According to r2SCAN, the 180° domain wall on the (112̄0) plane in wurtzite GaN (armchair 180° wall, a-lattice strained biaxially by +5%, ⊥ Ps) (remark: not checked against measurements) has a γDW of 273 mJ/m², a domain-wall motion barrier per unit wall area of 229.1 mJ/m² and a ΔP between the adjacent domains of 234.5 μC cm⁻².

According to r²SCAN+rVV10, an (100)-oriented 180° domain boundary in polar orthorhombic ZrO₂, space group Pca2_1 (with the tetragonal pattern reversed and the polar layers in register, strained across the polar axis by +1.5% along a and 0% along b) (remark: not checked against measurements) has a γDW of 260.9 mJ/m², a barrier for the whole wall to move one step with oxygen crossing the cation plane of 21.7 mJ/m², a field that removes the barrier for the whole wall to move at 0 K (with oxygen crossing the cation plane) of 2.2 MV/cm, a polarization jump across the wall, with O passing through the cation plane of 135.3 μC cm⁻² and a domain-wall expansion (wall-normal) of -7 pm.

According to HSE06 on r²SCAN+rVV10 geometries, an (010)-oriented 180° domain boundary in polar orthorhombic Hf₀.₅Zr₀.₅O₂, space group Pca2_1 (with the tetragonal pattern kept and the polar layers in register, cations ordered in planes that alternate along c) (remark: not checked against measurements) has a γDW of 321.3 mJ/m² and a barrier for the whole wall to move one step with oxygen crossing the cation plane of 528.7 mJ/m².

According to LDA on r²SCAN+rVV10 geometries, the 180° domain wall on the (101̄0) plane in wurtzite Al₀.₅₈₃Mg₀.₂₇₈Ta₀.₁₃₉N (IDB*-type inversion domain wall (zigzag), one random occupation of a 216-site cell) (remark: not checked against measurements; the walls aren't all flat) has a γDW of 180 mJ/m² and a mean Eb for domain wall motion by one step, wall kept flat of 258 mJ/m².